Simulation summary

crystal & space group & system & theory & result & experiment \\
\hline
W2IrCu & Pmm2 & - & PET-OMat-S (machine-learned potential) & lowest optical phonon frequency at Γ (imaginary shown as negative) 79.38 cm-1 & - \\
GaS & R-3m & uniaxially strained by -1% along [1-100] & PBE+D3(BJ) & lowest optical phonon frequency at Γ (imaginary shown as negative) 70.02 cm-1 & - \\
Si2N2O & Cmc21 & uniaxially strained by +2% along [001] & PBEsol & lowest optical phonon frequency at Γ (imaginary shown as negative) 160.5 cm-1; ε∞ (isotropic average) 3.388; zero-frequency electronic refractive index (directional average) 1.841 & unstrained Si2N2O (sinoite, Cmc21): refractive index 1.855 (at 589 nm, middle principal value) \\
MgSiP2 & P3m1 & on the lattice of MgSiAs2 & AM05 & lowest optical phonon frequency at Γ (imaginary shown as negative) 95.49 cm-1 & - \\